Ca3Mg4La (space group P4/mmm, No. 123)
functional: OFR2
density of states within about 0.2 eV of the Fermi energy: 1.020 states/eV per atom

ZrWMo2S8 (space group P3m1, No. 156), lanthanum atom occupying a zirconium lattice site, 1 out of 4
functional: r2SCAN+rVV10
unit-cell edge length a: 3.267 Å
cell parameter along the c axis: 25.05 Å
atomic volume change ΔΩ/Ω_0: 1.070 %

SrCa4S5 (space group C2/m, No. 12), (100) surface plane, thickness t = 5.8 Å
functional: PBEsol+D3(BJ)
electron affinity: 3.25 eV

Ti2TaSiGe5 (space group C2, No. 5)
functional: OFR2
remark: doubtful: it includes the strain energy of another functional's geometry
ΔE_mix vs. C222 Ti2TaGe6 and C222 Ti2TaSi6: 6.887 meV atom⁻¹

MgHgZnS3 (space group Imm2, No. 44), (010) surface plane, thickness t = 4.0 Å
functional: HSE06 hybrid DFT
electron affinity: 3.51 eV

NbAu2 (space group I4/mmm, No. 139)
functional: DFT (PBEsol)
bulk modulus K: 188 GPa

Lu5SbTeO12 (space group P1)
functional: rev-vdW-DF2
volume per atom: 13.2 Å^3/atom

Fe5Al6 (space group C2/m), Ni substituting for Fe (8-fold site), 1 in 15
functional: DFT (PBEsol)
density of states within about 0.4 eV of the Fermi energy: 0.905 states/eV per atom
spin polarisation of the electronic states near the Fermi level: -43.69 %
total spin moment m_s of the cell: 9.637 Bohr magnetons
largest local magnetic moment (spin contribution): 1.652 Bohr magnetons

Ti2NbCu12 (space group I4/m)
functional: HSE06 hybrid DFT
density of states within about 0.4 eV of the Fermi energy: 0.437 states/eV per atom

platinum monoboride (PtB) (space group Fmmm, No. 69)
functional: r2SCAN meta-GGA
reflectivity at 589 nm: 40.86 %
n at 589 nm: 3.764
k (589 nm): 1.663
k (193 nm): 1.935

Pb3Sn3S4Se2 (space group P3m1), neutral Se vacancy (next to 3 Pb and 3 Sn), 36-atom cell, from the pure elements
functional: HSE06 hybrid DFT
remark: doubtful: it includes the strain energy of another functional's geometry
E_form: 1.80 eV

CrCo3 (space group I4/mmm, No. 139), (100) surface plane, thickness t = 3.5 Å
functional: HSE03
work function φ: 4.15 eV

Au2In2SnBi (space group Cm, No. 8)
functional: HSEsol
calculated bandgap: 0.00 eV

TaMo10 (space group C2/m), (100) surface, 16.8 Å film
functional: r2SCAN meta-GGA
remark: doubtful: the cell may not be fully relaxed
work function φ: 3.68 eV

wolframite indium orthoniobate
functional: PBEsol+DMFT
largest lasting magnetic moment of any d shell in the paramagnetic regime: 0.067 Bohr magnetons
largest instantaneous d-shell moment m_inst: 1.355 Bohr magnetons

La5NS4 (space group R-3m, No. 166)
functional: DFT (PBEsol)
density of states within about 0.2 eV of the Fermi energy: 0.437 states/eV per atom

Ag2CrGaF8 (space group Cmmm, No. 65), (010) surface plane, thickness t = 7.6 Å
functional: DFT (PBEsol)
largest local magnetic moment (spin contribution): 2.489 Bohr magnetons

GaAl4PAs4 (space group Cm, No. 8), (010) surface plane, thickness t = 8.0 Å
functional: HSE06 hybrid DFT
calculated bandgap: 1.89 eV

HfZrCoAs, (100)-cut slab, ~10 Å thick, indexed on the ordered crystal's axes
functional: PBEsol+DMFT
largest lasting magnetic moment of any d shell in the paramagnetic regime: 0.100 Bohr magnetons
largest instantaneous d-shell moment m_inst: 1.438 Bohr magnetons
quasiparticle mass enhancement: 1.076

VMo3 (space group Fm-3m), Cr substituting for V, 1 in 8
functional: r2SCAN meta-GGA
density of states within about 0.4 eV of the Fermi energy: 0.515 states/eV per atom

ScMn6Sn6 (space group P6/mmm, No. 191)
functional: PBEsol+DMFT
largest lasting magnetic moment of any d shell in the paramagnetic regime: 2.313 Bohr magnetons
largest instantaneous d-shell moment m_inst: 2.844 Bohr magnetons

Al2VO5 (space group Cmcm, No. 63), (001) surface plane, thickness t = 4.8 Å
functional: HSE06 hybrid DFT
remark: doubtful: it includes the strain energy of another functional's geometry
surface energy σ: 1.60 J m⁻²

CsRbTlSb (space group Imm2, No. 44), (010) surface plane, thickness t = 9.3 Å
functional: r2SCAN+SOC
remark: doubtful: the gap is so narrow that the bands may be crossed or inverted
calculated minimum direct band gap: 0.275 eV

In5Ga3Se4S4 (space group P1, No. 1)
functional: HSE06+D3(BJ)
calculated largest energy gap near the Fermi level: 1.617 eV
calculated gap between the highest occupied and lowest unoccupied levels: 1.617 eV

Sc10Sb3As5Se2 (space group Pm, No. 6)
functional: PET-OMAD-S (machine-learned potential)
aggregate shear-wave velocity V_S: 3.032 km s⁻¹
elastic Debye temperature θ_D: 361.9 K

Hf2N2Se (space group Immm), (100) surface, 7.1 Å film
functional: DFT (PBEsol)
electron affinity: 2.65 eV

Ta9V3Nb2 (space group P1, No. 1)
functional: PET-OMat-S (machine-learned potential)
bulk modulus K: 180 GPa

BaMnFeAs2 (space group I-4m2), (100) surface, 7.9 Å film
functional: WC
remark: doubtful
spin polarisation of the electronic states near the Fermi level: 2.27 %

CsHSe (space group R3m), (11-20) surface, 8.4 Å film
functional: sX-LDA
calculated minimum direct band gap: 3.044 eV

Ta3Mo5 (space group I4/mmm, No. 139), (100) surface plane, thickness t = 9.0 Å
functional: EAM (force field)
surface energy σ: 2.18 J m⁻²

Y6As3TeS2 (space group C2/m, No. 12), neutral vacant yttrium site (next to 3 As, 1 S and 2 Te), cell size N_atoms = 36
functional: r2SCAN meta-GGA
density of states within about 0.4 eV of the Fermi energy: 0.275 states/eV per atom

TiCuAl2 (space group P1, No. 1), neutral vacant copper site, cell size N_atoms = 36
functional: r2SCAN meta-GGA
density of states within about 0.4 eV of the Fermi energy: 0.635 states/eV per atom